First-principles data

Task: estimate the PBEsol+DMFT result for monoclinic Fe₂Pt₂Rh₃ in C2/m, No. 12 (remark: not the ground state).
Answer: largest lasting moment of a d shell in the paramagnet 2.693 μB and largest instantaneous moment of a d shell 2.908 μB

Task: estimate the rSCAN result for monoclinic Nb₂O₅ in C2/m, No. 12 (+2.25% [100]/[010] shear strain).
Answer: theoretical smallest direct gap 3.249 eV
In the lab, unstrained Nb2O5 (orthorhombic, Pbam) shows a band gap of 3.5 eV.

Task: estimate the r2SCAN+D3(BJ) result for triclinic C₁₃H₁₆Ru in P1̄, No. 2 (remark: without LO-TO splitting).
Answer: highest zone-center phonon 3198 cm-1

Task: estimate the PET-MAD-S 1.6 (machine-learned potential) result for Na2ZnSiSe4 in I-42m.
Answer: elastic constant C44 0.43 GPa and Poisson's ratio (Hill average) 0.421